Calculated properties

Formula, System, Theory, Remark, Interstitial H energy relative to the most stable H site there [eV]
H diffusion along the coincidence-site-lattice interface between Rh(111) and Ti(0001), "surface cell ratio 16:13, misorientation 13.9°, Ti strain ε1 = 1.6%, ε2 = 1.6%", RPBE, the same calculation in r2SCAN missed its lab check; an idealized interface; the defect probably lies lower away from the interface; a lower state lies just beyond the searched zone, 0.00